{"formula": "Cd(C4H3N2Cl)2(SCN)2", "sg": "P-1", "xc": "r²SCAN+rVV10", "density of states effective mass for electrons [m_0]": 3.9, "effective density of states for electrons at room temperature [per cm³]": 1.9e+20, "ΔE to next CB [eV]": 0.09, "mh* [m_0]": 6.3, "hole DOS effective mass [m_0]": 12, "valence-band effective DOS at room temperature [per cm³]": 1e+21}
{"formula": "Cs3Ca2MgCl9", "sg": "P-3m1", "xc": "r²SCAN+rVV10", "density of states effective mass for electrons [m_0]": 1.2, "effective density of states for electrons at room temperature [per cm³]": 3.1e+19, "ΔE to next CB [eV]": 0.01, "mh* [m_0]": 2.3, "hole DOS effective mass [m_0]": 8.4, "valence-band effective DOS at room temperature [per cm³]": 6.1e+20}
{"formula": "W2MoTe6", "sg": "P-6m2", "xc": "r²SCAN+rVV10", "density of states effective mass for electrons [m_0]": 2.5, "effective density of states for electrons at room temperature [per cm³]": 1e+20, "ΔE to next CB [eV]": 0.16, "mh* [m_0]": 0.74, "hole DOS effective mass [m_0]": 1.3, "valence-band effective DOS at room temperature [per cm³]": 3.7e+19}
{"formula": "PbCo(SeO3)2", "sg": "Pna2_1", "xc": "r²SCAN+U", "density of states effective mass for electrons [m_0]": 4.1, "effective density of states for electrons at room temperature [per cm³]": 2.1e+20, "separation between the lowest conduction band and the next one of the same spin [eV]": 0.01, "mh* [m_0]": 4.3, "hole DOS effective mass [m_0]": 3.5, "valence-band effective DOS at room temperature [per cm³]": 1.7e+20}
{"formula": "NaBaAgGeS4", "sg": "I-4", "xc": "r2SCAN", "density of states effective mass for electrons [m_0]": 0.62, "effective density of states for electrons at room temperature [per cm³]": 1.2e+19, "ΔE to next CB [eV]": 1.09, "mh* [m_0]": 1.3, "hole DOS effective mass [m_0]": 1.3, "valence-band effective DOS at room temperature [per cm³]": 3.5e+19}
{"formula": "perovskite YCrO3", "xc": "r²SCAN+U", "density of states effective mass for electrons [m_0]": 4.2, "effective density of states for electrons at room temperature [per cm³]": 2.1e+20, "separation between the lowest conduction band and the next one of the same spin [eV]": 0.00, "mh* [m_0]": 3.8, "hole DOS effective mass [m_0]": 7.6, "valence-band effective DOS at room temperature [per cm³]": 5.2e+20}
{"formula": "Rb2LaGdO4", "sg": "P-3m1", "xc": "r2SCAN", "density of states effective mass for electrons [m_0]": 1.1, "effective density of states for electrons at room temperature [per cm³]": 2.7e+19, "separation between the lowest conduction band and the next one of the same spin [eV]": 0.06, "mh* [m_0]": 7.2, "hole DOS effective mass [m_0]": 8.4, "valence-band effective DOS at room temperature [per cm³]": 6.1e+20}
{"formula": "KAgScCl6", "sg": "C2", "xc": "r²SCAN+rVV10", "density of states effective mass for electrons [m_0]": 10, "effective density of states for electrons at room temperature [per cm³]": 8.3e+20, "separation between the lowest conduction band and the next one of the same spin [eV]": 3.04, "mh* [m_0]": 5.9, "hole DOS effective mass [m_0]": 5.6, "valence-band effective DOS at room temperature [per cm³]": 3.3e+20}
{"formula": "KPd2S3", "sg": "R-3m", "xc": "r2SCAN", "density of states effective mass for electrons [m_0]": 1.1, "effective density of states for electrons at room temperature [per cm³]": 3e+19, "ΔE to next CB [eV]": 0.40, "mh* [m_0]": 2.6, "hole DOS effective mass [m_0]": 9.1, "valence-band effective DOS at room temperature [per cm³]": 6.9e+20}
{"formula": "La2AsN", "sg": "P2/c", "xc": "r²SCAN+rVV10", "density of states effective mass for electrons [m_0]": 1.0, "effective density of states for electrons at room temperature [per cm³]": 2.7e+19, "ΔE to next CB [eV]": 0.17, "mh* [m_0]": 0.52, "hole DOS effective mass [m_0]": 0.74, "valence-band effective DOS at room temperature [per cm³]": 1.6e+19}
{"formula": "C12H12Br2MnN4O2", "sg": "C2/c", "xc": "r²SCAN+rVV10", "density of states effective mass for electrons [m_0]": 7.4, "effective density of states for electrons at room temperature [per cm³]": 5.1e+20, "separation between the lowest conduction band and the next one of the same spin [eV]": 0.02, "mh* [m_0]": 13, "hole DOS effective mass [m_0]": 9.1, "valence-band effective DOS at room temperature [per cm³]": 6.8e+20}
{"formula": "CsTlNbBr6", "sg": "C2/c", "xc": "r²SCAN+rVV10", "density of states effective mass for electrons [m_0]": 6.4, "effective density of states for electrons at room temperature [per cm³]": 4e+20, "separation between the lowest conduction band and the next one of the same spin [eV]": 0.00, "spin splitting between the conduction band edges [eV]": 0.47, "mh* [m_0]": 3.9, "hole DOS effective mass [m_0]": 2.6}
{"formula": "C14H12O3", "sg": "P-1", "xc": "r²SCAN+rVV10", "density of states effective mass for electrons [m_0]": 4.4, "effective density of states for electrons at room temperature [per cm³]": 2.3e+20, "ΔE to next CB [eV]": 0.23, "mh* [m_0]": 14, "hole DOS effective mass [m_0]": 9.4, "valence-band effective DOS at room temperature [per cm³]": 7.2e+20}
{"formula": "Ag2HgSnTeS3", "sg": "Cm", "xc": "r²SCAN+rVV10", "density of states effective mass for electrons [m_0]": 0.068, "effective density of states for electrons at room temperature [per cm³]": 4.4e+17, "ΔE to next CB [eV]": 2.08, "mh* [m_0]": 0.68, "hole DOS effective mass [m_0]": 2.7, "valence-band effective DOS at room temperature [per cm³]": 1.1e+20}
{"formula": "C16H20Fe4MoN4O20", "sg": "I-42m", "xc": "r²SCAN+rVV10", "density of states effective mass for electrons [m_0]": 11, "effective density of states for electrons at room temperature [per cm³]": 9.2e+20, "separation between the lowest conduction band and the next one of the same spin [eV]": 0.39, "mh* [m_0]": 18, "hole DOS effective mass [m_0]": 10, "valence-band effective DOS at room temperature [per cm³]": 8e+20}
{"formula": "Rb2Bi(IO3)5", "sg": "Aem2", "xc": "r2SCAN", "density of states effective mass for electrons [m_0]": 3.0, "effective density of states for electrons at room temperature [per cm³]": 1.3e+20, "ΔE to next CB [eV]": 0.01, "mh* [m_0]": 3.1, "hole DOS effective mass [m_0]": 2.7, "valence-band effective DOS at room temperature [per cm³]": 1.1e+20}
{"formula": "KGdTe4", "sg": "P4/nbm", "xc": "r²SCAN+rVV10", "density of states effective mass for electrons [m_0]": 2.6, "effective density of states for electrons at room temperature [per cm³]": 1e+20, "separation between the lowest conduction band and the next one of the same spin [eV]": 0.00, "mh* [m_0]": 0.46, "hole DOS effective mass [m_0]": 0.93, "valence-band effective DOS at room temperature [per cm³]": 2.3e+19}
{"formula": "K3TaF8", "sg": "P6_3mc", "xc": "r2SCAN", "density of states effective mass for electrons [m_0]": 43, "effective density of states for electrons at room temperature [per cm³]": 7e+21, "ΔE to next CB [eV]": 0.00, "mh* [m_0]": 4.9, "hole DOS effective mass [m_0]": 11, "valence-band effective DOS at room temperature [per cm³]": 9.5e+20}
{"formula": "AgAlGeSe4", "sg": "I-4", "xc": "r²SCAN+rVV10", "density of states effective mass for electrons [m_0]": 1.5, "effective density of states for electrons at room temperature [per cm³]": 4.5e+19, "ΔE to next CB [eV]": 1.04, "mh* [m_0]": 1.4, "hole DOS effective mass [m_0]": 3.9, "valence-band effective DOS at room temperature [per cm³]": 1.9e+20}
{"formula": "Cs2RuCl5F", "sg": "I4mm", "xc": "r²SCAN+rVV10", "density of states effective mass for electrons [m_0]": 24, "effective density of states for electrons at room temperature [per cm³]": 2.9e+21, "separation between the lowest conduction band and the next one of the same spin [eV]": 0.00, "mh* [m_0]": 3.8, "hole DOS effective mass [m_0]": 4.5, "valence-band effective DOS at room temperature [per cm³]": 2.4e+20}
{"formula": "BaAg2AlF8", "sg": "P-1", "xc": "r2SCAN", "density of states effective mass for electrons [m_0]": 5.3, "effective density of states for electrons at room temperature [per cm³]": 3.1e+20, "separation between the lowest conduction band and the next one of the same spin [eV]": 3.80, "spin splitting between the conduction band edges [eV]": 3.50, "mh* [m_0]": 8.0, "hole DOS effective mass [m_0]": 6.7}
{"formula": "MgCrVO4", "sg": "Imma", "xc": "r²SCAN+U", "density of states effective mass for electrons [m_0]": 3.1, "effective density of states for electrons at room temperature [per cm³]": 1.4e+20, "separation between the lowest conduction band and the next one of the same spin [eV]": 0.22, "spin splitting between the conduction band edges [eV]": 0.97, "mh* [m_0]": 3.8, "hole DOS effective mass [m_0]": 2.9}
{"formula": "RbPrHgSe3", "sg": "Cmcm", "xc": "r²SCAN+rVV10", "density of states effective mass for electrons [m_0]": 0.25, "effective density of states for electrons at room temperature [per cm³]": 3.2e+18, "ΔE to next CB [eV]": 0.93, "mh* [m_0]": 0.88, "hole DOS effective mass [m_0]": 1.1, "valence-band effective DOS at room temperature [per cm³]": 3.1e+19}
{"formula": "YCuS2", "sg": "P-421m", "xc": "r2SCAN", "density of states effective mass for electrons [m_0]": 0.46, "effective density of states for electrons at room temperature [per cm³]": 7.9e+18, "ΔE to next CB [eV]": 0.11, "mh* [m_0]": 1.3, "hole DOS effective mass [m_0]": 1.6, "valence-band effective DOS at room temperature [per cm³]": 5.1e+19}
{"formula": "Zr2ICl5", "sg": "Amm2", "xc": "r²SCAN+rVV10", "density of states effective mass for electrons [m_0]": 4.2, "effective density of states for electrons at room temperature [per cm³]": 2.2e+20, "ΔE to next CB [eV]": 0.16, "mh* [m_0]": 0.26, "hole DOS effective mass [m_0]": 3.9, "valence-band effective DOS at room temperature [per cm³]": 2e+20}
{"formula": "K3Y(BO3)2", "sg": "P-3m1", "xc": "r2SCAN", "density of states effective mass for electrons [m_0]": 0.60, "effective density of states for electrons at room temperature [per cm³]": 1.2e+19, "ΔE to next CB [eV]": 2.03, "mh* [m_0]": 2.0, "hole DOS effective mass [m_0]": 3.6, "valence-band effective DOS at room temperature [per cm³]": 1.7e+20}
{"formula": "Rb2CaVCl6", "sg": "Fm-3m", "xc": "r²SCAN+U+rVV10", "density of states effective mass for electrons [m_0]": 3.9, "effective density of states for electrons at room temperature [per cm³]": 2e+20, "separation between the lowest conduction band and the next one of the same spin [eV]": 0.01, "mh* [m_0]": 5.2, "hole DOS effective mass [m_0]": 5.6, "valence-band effective DOS at room temperature [per cm³]": 3.3e+20}
{"formula": "RbPmTe2", "sg": "R-3m", "xc": "r²SCAN+rVV10", "density of states effective mass for electrons [m_0]": 1.3, "effective density of states for electrons at room temperature [per cm³]": 3.8e+19, "ΔE to next CB [eV]": 1.97, "mh* [m_0]": 0.54, "hole DOS effective mass [m_0]": 1.1, "valence-band effective DOS at room temperature [per cm³]": 2.7e+19}
{"formula": "Fr2KGdAt6", "sg": "Fm-3m", "xc": "r²SCAN+rVV10", "density of states effective mass for electrons [m_0]": 23, "effective density of states for electrons at room temperature [per cm³]": 2.7e+21, "separation between the lowest conduction band and the next one of the same spin [eV]": 0.04, "spin splitting between the conduction band edges [eV]": 0.70, "mh* [m_0]": 1.4, "hole DOS effective mass [m_0]": 4.9}
{"formula": "Cs(NH3)OH", "sg": "P21/c", "xc": "r²SCAN+rVV10", "density of states effective mass for electrons [m_0]": 0.42, "effective density of states for electrons at room temperature [per cm³]": 6.7e+18, "ΔE to next CB [eV]": 0.22, "mh* [m_0]": 18, "hole DOS effective mass [m_0]": 15, "valence-band effective DOS at room temperature [per cm³]": 1.4e+21}
{"formula": "Ra2BiTaO6", "sg": "C2/m", "xc": "r2SCAN", "density of states effective mass for electrons [m_0]": 1.5, "effective density of states for electrons at room temperature [per cm³]": 4.8e+19, "ΔE to next CB [eV]": 0.12, "mh* [m_0]": 0.40, "hole DOS effective mass [m_0]": 0.95, "valence-band effective DOS at room temperature [per cm³]": 2.3e+19}
{"formula": "S4I2O15", "sg": "P1", "xc": "r²SCAN+rVV10", "density of states effective mass for electrons [m_0]": 7.4, "effective density of states for electrons at room temperature [per cm³]": 5.1e+20, "ΔE to next CB [eV]": 0.34, "mh* [m_0]": 5.1, "hole DOS effective mass [m_0]": 3.9, "valence-band effective DOS at room temperature [per cm³]": 1.9e+20}